At the r2SCAN level, cubic CaLaCuGe in No. 216 shows a number of electrons in occupied 4s states per Ge atom of 1.5, an occupied Ge 4s band centre relative to EF of -8.27 eV, a number of electrons in occupied 4p states per Ge atom of 3.4 and an occupied Ge 4p band centre relative to EF of -1.99 eV.
At the r2SCAN level, tetragonal Ni4Pd15Au in No. 123 shows a μ_0M_s of 0.36 T and a DOS spin polarization at EF of -54 %.
At the r2SCAN level, tetragonal ScNiP2 in No. 129 shows a net spin moment of 0.00 μ_B/atom.
At the r2SCAN level, Ba2Cu2Te4O11Br2 in P-1 shows an effective mass of electrons of 5.90 m_e.
According to r2SCAN, orthorhombic LaNi2Ga in No. 51 has an average La Bader charge of 1.36 e, an average Ni Bader charge of -0.45 e and an average Ga Bader charge of -0.47 e.
According to r2SCAN+U, FeClF in P42/mmc has an average Fe Bader charge of 1.49 e, an average Cl Bader charge of -0.70 e and an average F Bader charge of -0.79 e.
According to r2SCAN+rVV10, monoclinic Sn2SiS4 in No. 14 has a number of electrons in occupied 5s states per Sn atom of 1.9, a centroid of the occupied Sn 5s PDOS (E_VBM = 0) of -4.98 eV, a number of electrons in occupied 5p states per Sn atom of 1.6, a number of electrons in occupied 3p states per Si atom of 2.2, a number of electrons in occupied 3p states per S atom of 4.6 and a centroid of the occupied S 3p PDOS (E_VBM = 0) of -2.72 eV.
According to r2SCAN shifted to the HSE06 gap, monoclinic EuYGe2O7 in No. 5 has a refractive index in the long-wavelength limit of 1.73, a high-frequency dielectric constant of 3.01, an optical constant n at 589 nm of 1.76, a static electronic birefringence of 0.043, a birefringence at 589 nm of 0.046 and a constringence of 37.
At the r2SCAN+rVV10 level, monoclinic SrSnTe2 in No. 14 shows a calculated lowest direct energy gap with spin–orbit effects of 0.70 eV.
At the r2SCAN+rVV10 shifted to the HSE06 gap level, triclinic RbCuScBr6 in No. 1 shows a calculated absorption edge offset above Eg of 0.07 eV, an optical absorption edge at 10 μm⁻¹ (direct transitions only) of 2.11 eV and a theoretical maximum power conversion efficiency of a 0.5 μm thick solar cell from direct absorption of 18.8 %.
At the r2SCAN level, rhombohedral Dy5Co2B6 in No. 166 shows a number of interstitial electrons per formula unit of 0.42.
According to GW (G₀W₀@r2SCAN), BeP2 in C2/c has a calculated Eg of 1.79 eV.
At the HSE06 level, CaSc(BO3)2 in R-3 shows a calculated Eg (one spin channel) of 7.38 eV.
According to r2SCAN+rVV10 shifted to the HSE06 gap, cubic Cs2CaSnBr6 in No. 225 has a refractive index in the long-wavelength limit of 1.89, a high-frequency dielectric constant of 3.56, an optical constant n at 589 nm of 1.95, a constringence of 17, an optical absorption edge at 1 μm⁻¹ (direct transitions only) of 3.87 eV and a calculated absorption edge offset above Eg of 0.01 eV.
According to r2SCAN, monoclinic PdPtSi2 in No. 11 has a Re(ε) at 633 nm of 6.0 and a dielectric loss factor ε″ at 633 nm wavelength of 15.
According to r2SCAN+rVV10, rhombohedral Rb3Ce3NpS8 in No. 166 has a number of electrons in occupied 5f states per Np atom of 3.9, a centroid of the occupied Np 5f PDOS (E_VBM = 0) of -1.76 eV, a number of electrons in occupied 3p states per S atom of 4.7 and a centroid of the occupied S 3p PDOS (E_VBM = 0) of -3.01 eV.
According to HSE06, rhombohedral Bi3AmRu4O14 in No. 166 has a calculated minimum direct band gap of 1.01 eV.
At the r2SCAN level, tetragonal NbIr4Zn3 in No. 123 shows a 400–700 nm absorption cross section per volume of a sphere in water in the small-particle limit of 8.0 μm²/μm³ and a 700–1350 nm absorption cross section per volume of a sphere in water in the small-particle limit of 4.6 μm²/μm³.
According to r2SCAN, orthorhombic Pt6AuZn5 in No. 71 has a bare Drude plasma energy of 6.32 eV, a minimum Drude plasma frequency over polarization directions of 5.63 eV, a plasmonic quality factor −ε1/ε2 at 633 nm of 0.27, a total solar absorptance of an opaque surface of 35 %, a luminous transmittance T_lum for a 10 nm thin film of 27 % and a hyperbolic bandwidth of 0.00 eV.
According to r2SCAN+rVV10 shifted to the HSE06 gap, rhombohedral Ca2PuBr6 in No. 148 has a calculated absorption edge offset above Eg of 0.02 eV, an optical absorption edge at 10 μm⁻¹ (direct transitions only) of 1.78 eV, a direct absorption coefficient at 589 nm of 1.8 per μm and a theoretical maximum power conversion efficiency of a 0.5 μm thick solar cell from direct absorption of 25.3 %.
At the r2SCAN+rVV10 level, C11H9N5O in P21 shows a mean Bader atomic volume of carbon of 9.1 Å3, a mean Bader atomic volume of hydrogen of 5.8 Å3, a mean Bader atomic volume of oxygen of 18.4 Å3 and a mean Bader atomic volume of nitrogen of 14.0 Å3.
At the HSE06 level, monoclinic Sr3WO6 in No. 12 shows a calculated Eg of 4.43 eV.
At the r2SCAN level, orthorhombic La2In3Ge3 in No. 47 shows an E_form of -0.51 eV atom⁻¹.
According to r2SCAN, TiRhAuZn in P4mm has a number of electrons in occupied 3d states per Zn atom of 10 and an occupied Zn 3d band centre relative to EF of -7.54 eV.